First-principles data

We ran r2SCAN+U on FeN2H6PO4 [P21/c] and found that its magnetization M is 0.00 μB/atom.
When IrRuFeW [Pmmm] is calculated with r2SCAN, the magnetization M is 0.00 μB/atom.